## hydroxyl-covered anatase TiO2(001) with a terminal OH density of 4.7 × 10¹⁴ cm⁻², surface Ti atom (bonded to 5 O, and to O of the adsorbate; 1.7 Å below the adsorbate-free surface's top heavy atom) beside intact adsorbed MoO2Cl2, adsorption density 0.78 nm⁻²
r2SCAN ΔSCF on r2SCAN+rVV10 geometries results
remark: its lab check passed, but had no case like this; the real surface's full reconstruction is left out; less sure for a transition metal in a compound
ΔBE(Ti 2p3/2) vs. the substrate peak: 0.17 eV
Ti 2p3/2 XPS shift due to initial-state effects, measured from the substrate's own peak: 0.11 eV
final-state component of the Ti 2p3/2 CLS (referenced to the substrate line): 0.06 eV

## TiN(111), with a full layer of O in the places of the next N, and H on one O in three, Ti atom (in Cl3Ti; bonded to 3 Cl, and to 3 O of the surface) of the adsorbed product of the step O-H* + TiCl4 → O-TiCl3* + HCl, coverage 1.08 per nm²
RPBE ΔSCF on r2SCAN+rVV10 geometries results
remark: its lab check passed, but had no case like this; an idealized termination; the product may have lower forms; less sure for a transition metal in a compound
ΔBE(Ti 2p3/2) vs. the substrate peak: 1.26 eV

## pristine (001) facet of C54-type TiSi2, surface Ti atom (bonded to H and 8 Si, and to C of the adsorbate; level with the adsorbate-free surface's top heavy atom) beside intact adsorbed dicobalt hexacarbonyl tert-butylacetylene, adsorption density 0.64 nm⁻²
RPBE ΔSCF on r2SCAN+rVV10 geometries results
remark: its lab check passed, but had no case like this; the thin slab distorts; the surface is metastable, as it has a lower form; partly dissociated, with a bond stretched by over 18%
ΔBE(Ti 2p3/2) vs. the substrate peak: 0.38 eV